First-principles data

| Crystal | Space group | Method | Result |
|---|---|---|---|
| BaSbO2F | Cmcm | r2SCAN shifted to the HSE06 gap | zero-frequency electronic refractive index 1.86; clamped-ion dielectric permittivity ε(∞) 3.45; index of refraction at 589 nm 1.90; Δn(λ → ∞) 0.091; Δn at 589 nm 0.103; Abbe no. 31 |
| GdNi4Si | Cmmm | r2SCAN | nearest-neighbour Ni–Si distance 2.35 Å; nearest-neighbour Gd–Ni distance 2.78 Å |
| Fr2Rh3O4 | Fmmm | r2SCAN | number of 4d electrons per rhodium atom in filled states 7.7; EF-referenced center of mass of the occupied Rh 4d partial DOS -2.96 eV; number of 2p electrons per oxygen atom in filled states 4.9; EF-referenced center of mass of the occupied O 2p partial DOS -4.92 eV |
| Sr4N2Te | Cmcm | r2SCAN+rVV10 shifted to the HSE06 gap | computed absorption onset energy minus bandgap 0.46 eV; direct-transition absorption onset at α = 10 × 10⁴ cm⁻¹ 1.97 eV; direct optical absorption coefficient α at λ = 589 nm 11 per μm; limiting efficiency of a 0.5-micrometre-thick solar cell based on the direct absorption spectrum 20.0 % |
| Cu2VO3(AsO4) | Cm | r2SCAN | ratio of bulk modulus to shear modulus 1.97; longitudinal wave velocity 4.72 km s⁻¹; transverse sound velocity 2.60 km s⁻¹; average speed of sound 2.89 km s⁻¹; Debye temperature θD 370 K; minimum lattice thermal conductivity 1.0 W/(m·K) |
| CeSi5 | Immm | r2SCAN | small-sphere absorption in water over the 400–700 nm range 10 μm²/μm³; small-sphere absorption in water over the 700–1350 nm range 3.2 μm²/μm³ |
| LaV3O9 | P21/m | r2SCAN | band-gap shift per unit pressure 4.6 meV/GPa; computed dE_g/d ln V -0.28 eV; computed rate of change of the minimum vertical gap with the natural logarithm of volume 0.29 eV; bulk modulus of elasticity 61.0 GPa |
| NaRuO2 | C2/m | HSE06 | computed Eg 1.0 eV |
| Na2CoGeO4 | Pc | r2SCAN+U shifted to the HSE06 gap | refractive index at 589 nm at 62° to the c axis 1.71; index of refraction at 589 nm along a principal axis tilted 25° from a 1.72; refractive index n along [010] at λ = 589 nm 1.72 |
| Ti6RhIr | Cmmm | r2SCAN | DOS at EF 0.57 per eV per atom |
| C13H15Cl2NO3Ru | P-1 | r2SCAN+rVV10 | energy separation between the two highest valence bands 0.01 eV |
| CaPd2In7 | I4/mmm | r2SCAN | small-sphere absorption in water over the 400–700 nm range 14 μm²/μm³; small-sphere absorption in water over the 700–1350 nm range 3.2 μm²/μm³ |
| Zr3Ir2PdZnGa2 | Amm2 | r2SCAN | imaginary part of the dielectric constant due to interband transitions at 3 eV 16; imaginary part of the dielectric constant due to interband transitions at 5 eV 12 |
| PdAg3 | I4/mmm | r2SCAN | product of resistivity and electron mean free path along the least favourable axis 11.0 ×10⁻¹⁶ Ω m² |
| CoIrGaAl | P4mm | r2SCAN | number of 4p electrons per gallium atom in filled states 2.3; EF-referenced center of mass of the occupied Ga 4p partial DOS -4.94 eV; number of 3p electrons per aluminum atom in filled states 2.2; EF-referenced center of mass of the occupied Al 3p partial DOS -4.87 eV |
| InTi5Se2S6 | C2/m | r2SCAN | number of 5s electrons per indium atom in filled states 1.8; EF-referenced center of mass of the occupied In 5s partial DOS -3.99 eV; number of 5p electrons per indium atom in filled states 1.0; number of 3d electrons per titanium atom in filled states 2.8; EF-referenced center of mass of the occupied Ti 3d partial DOS -2.96 eV; number of 4p electrons per selenium atom in filled states 4.5 |